DFT results

- HgZn3Te4 (space group Cm): r²SCAN+D3(BJ) directionally averaged hole effective mass (harmonic mean) 0.228 m_e
- rhombohedral Zn4CdSeTe4 (space group R3m): AM05 calculated lowest direct bandgap 0.393 eV
- monoclinic CuLi5O4 (space group C2/m), -0.5% biaxial strain in the (100) plane: TASK calculated lowest direct bandgap 1.731 eV
- Ag2CdSiSSe3 (space group Cm): r2SCAN me* 0.14 m_e
- tetragonal ZnCdMg2S4 (space group I-42m): LC-ωPBE calculated energy band gap 8.49 eV
- tetragonal Sn8Ru3Mn (space group P422): r2SCAN (remark: doubtful: the cell and its end members may not have kept one structure) mixing energy relative to MnSn2 and RuSn2 in the I4/mcm structure -30.50 meV/atom
- NbNiPt (space group C2/c), +1.5% biaxial strain in the (001) plane: AM05 calculated energy band gap 0.00 eV
- Cr4N (space group Cmmm): PBEsol atomic volume 10.2 Å³ per atom
- orthorhombic Pb4SSe2Te (space group Pmm2): PBEsol (remark: doubtful: the gap is so narrow that the bands may be crossed or inverted) calculated energy band gap 0.09 eV
- tetragonal Mo2PbBaO8 (space group I-4): PET-OMat-S (machine-learned potential) atomic volume 16.4 Å³ per atom
- HfMo3N4 (space group Pm-3m): r²SCAN+D3(BJ) atomic volume 10.4 Å³ per atom
- tetragonal Al6CoSr (space group P4/mmm): r2SCAN bulk resistivity at room temperature 15.4 μΩ-cm